{"compound": "Al2CO", "space_group": "Pna2_1", "method": "r²SCAN", "powder d [pm/V]": 1.52}